DFT results

With MACE-MPA-0 (machine-learned potential), we obtain for CsNbRb$_{2}$Se$_{3}$Te [Cm, no. 8] (remark: doubtful: the cell and its end members may not have kept one structure) an excess enthalpy over a mechanical mixture of R3m Rb$_{3}$NbSe$_{3}$Te and R3m Cs$_{3}$NbSe$_{3}$Te of -4.269 meV/atom.